[HSE] In-vacancy defect near the interface of pseudomorphically strained In0.5Ga0.5As on InP(001), 0.8 Å from interface 1 on the InP side, at a site with 2 As and 2 P nearest neighbours (remark: one site in one model): net spin moment (charge state -3) = 0.00 μB, shortest distance across the vacancy, As-As (charge state -3) = 3.61 Å
[r²SCAN] amorphous phase of In-Ga-Zn-O with 1:1:2 cation stoichiometry, In atom (bonded to 5 O at 2.06 to 2.30 Å), undefected host, quenched structure no. 7 (remark: such values missed their lab check, which had only other elements; a learned potential made the glass): quadrupole coupling C_Q of ¹¹⁵In = 323 MHz, field-gradient asymmetry η = 0.51
[TASK] O_i near the a-ZrO2/a-SiO2 interface, within amorphous ZrO2, 0.8 Å off interface 1, attached to 2 O in charge state q = +2, to 3 Zr in charge state q = -2 (remark: one site in one model; the defect moves or rebonds away from this site; not converged with the cell's size; its depth differs with its charge; the same calculation in HSE06 missed its lab check): effective correlation energy U (charge +1) = 0.16 eV, effective correlation energy U (charge 0) = 1.23 eV, effective correlation energy U (charge -1) = -1.18 eV
[LAK on r²SCAN geometries] amorphous phase of In-Ga-Zn-O with 4:1:1 cation stoichiometry, O atom (bonded to 3 In and 1 Ga; 2.57 Å from the defect) at interstitial H (charge -1; as H on metal; nearest metals In at 1.9 Å, In at 2.0 Å, In at 2.7 Å, In at 2.9 Å and In at 3.5 Å) (remark: such values missed their lab check; a learned potential made the glass; usually not the lowest form at this charge): quadrupole coupling C_Q of ¹⁷O = -2.49 MHz